Simulation summary

With rev-vdW-DF2, we obtain for the Ni(CH₃N(CH₃)CH₂CHN(CH₃)CH₃) adsorbate on the Ni(111) slab a shortest Ni_ads–Ni_surf distance of 2.33 Å, a d_max(C-N) within the adsorbate of 1.49 Å, a d_Ni–C of the adsorbed species of 2.00 Å, an intra-adsorbate C–C bond length of 1.52 Å and a d_Ni–N of the adsorbed species of 2.01 Å.

With one-shot HSE06 on r2SCAN+rVV10 orbitals and geometries, we obtain for a vacuum-separated HfO₂ (110) slab containing 3 cation layers and constructed from the monoclinic structure (space group P21/c) (bare) (remark: not checked against measurements; it may have no barrier to the lower form; only metastable; the k-mesh can miss a band edge) an electron affinity Eea of the termination with the higher vacuum energy, using the bulk conduction band edge of 1.11 eV and an electron affinity from the bulk CBM at the surface with the lower vacuum level of 1.00 eV.

Calculations on an unsupported 5-cation-layer (010) slab cleaved from ferroelectric o-ZrO₂ (Pca21) (polar axis c, bare) with one-shot HSE06 on r2SCAN+rVV10 orbitals and geometries (remark: not checked against measurements; it may have no barrier to the lower form; only metastable; the k-mesh can miss a band edge) yield an electron affinity Eea of the termination with the higher vacuum energy, using the bulk conduction band edge of 2.82 eV and an electron affinity from the bulk CBM at the surface with the lower vacuum level of 2.76 eV.

With PBEsol on HSE06 geometries, we obtain for the point defect Fᵢ in zinc blende SiGe (an ordered alloy, charge 0, spin 1/2, about Cs symmetry, nucleus: Si with 4 Ge at 2.38 to 2.40 Å, 5.51 Å from the atom with the most spin) (remark: this charge is never the stable one) a Voronoi atomic spin population ρ of 0.023 electrons.

Calculations on tetragonal intermetallic Pd₈Al₂₁ (I4₁/a, No. 88) with optB88-vdW//rev-vdW-DF2 (remark: not checked against measurements; counts from a falsely ferromagnetic state of an element) yield a Gibbs free energy of formation at 200 °C (harmonic approximation) of -0.553 eV/atom, a Gibbs free energy of formation at 300 °C (harmonic approximation) of -0.551 eV/atom and a Gibbs free energy of formation at 400 °C (harmonic approximation) of -0.550 eV/atom.

With r2SCAN+rVV10, we obtain for SiH₃ adsorbate on the clean (110) surface of tungsten (coverage 0.88 per nm², intact) (remark: partly dissociated, with a bond stretched by over 18%) a surface deformation energy of 0.18 eV, an adsorbate distortion energy of 1.20 eV, an adsorbate-slab interaction energy, excluding deformation energies of -5.71 eV, an E_ads,nl (nonlocal dispersion part of the adsorption energy) of -0.27 eV, a ΔZPE of adsorption of 0.06 eV and a highest harmonic vibrational frequency of the adsorbate of 2204 1/cm.

With r2SCAN+rVV10, we obtain for an isolated Cu adatom on the bare AlN(101̄0) surface (unreacted with the surface) (remark: this method missed its lab check) an energy gain on adsorption of an isolated atom, E(slab) + E(free atom) − E(adatom/slab) of 2.49 eV.

Calculations on Al,F-codoped t-ZrO₂ (P42/nmc) with 12.5% Al on the cation sublattice and 6.25% F on the anion sublattice (stress-free, one quasi-random Zr28Al4O60F4 cell) with HSE06 on r2SCAN+rVV10 geometries (remark: not checked against measurements) yield a calculated VBM–CBM gap (counting any defect levels) of 5.7 eV.